First-principles data

formula  symmetry  method  layer thickness between outermost nuclei [Å]  layer strain when freed [%]  layer spacing in the crystal [Å]  shortest contact between layers [Å]
TiNbS₄  P2/m  r²SCAN+rVV10  2.98  0.0  6.00  3.60